First-principles data

Within PW91, the (010) surface of RbAgHfTe3 (P21/m) (8.3 Å film) (remark: doubtful: it includes the strain energy of another functional's geometry) is found to have a surface energy of 0.28 J/m². The (100) surface of Al$_2$PAs (Pmn2$_1$, No. 31) (3.9 Å film) was studied in WC, where its computed smallest direct gap equals 2.072 eV. Within PBE+rVV10L, a freestanding sheet of hafnium zirconium sulfide HfZrS$_4$ (C2/m, No. 12) (2 layers) is found to have an ionization energy of 6.36 eV. Within PET-OMat-S (machine-learned potential), the (010) surface of NaCoF4 (Cmmm) (14.2 Å film) is found to have a surface energy of 0.16 J/m². The (001) surface of scandium aluminum nitride Sc$_2$AlN$_3$ (Immm, No. 71) (9.2 Å film) was studied in GGA-PBEsol, where its surface energy equals 2.80 J/m². Within PBE+D3(BJ), Sb substituting for Mo in WMoS2Se2 (P-6m2) (1 in 4) (remark: doubtful) is found to have a net spin moment of the cell of 0.188 μB and a largest spin moment on one atom of 0.045 μB. A (110) slab of Al-Cu compound Al$_2$Cu (about 12 Å thick) was studied in MS2, where its density of states within about 0.2 eV of the Fermi level equals 0.337 states/eV per atom. The (110) surface of Nb-Ru-Al compound NbRu$_2$Al (Fm$\bar{3}$m, No. 225) (8.7 Å film) was studied in PW91 (remark: doubtful: it includes the strain energy of another functional's geometry), where its surface energy equals 2.48 J/m².